DFT results

Calculations on an O atom (bonded to 2 In and 2 Zn; 3.04 Å from the defect) at an O vacancy holding two H (charge 0; as two H on metals; the missing O was bonded to 1 In and 2 Ga; nearest metals Ga at 1.6 Å, In at 2.2 Å, Ga at 2.5 Å, Zn at 2.9 Å and Ga at 3.6 Å) in amorphous InGaZnO4 of low density (5.53 g/cm³) with DFT-r2SCAN (remark: such values missed their lab check; a learned potential made the glass) yield a ¹⁷O NMR quadrupolar coupling parameter C_Q of -4.60 MHz and a quadrupolar asymmetry parameter ηQ of 0.38.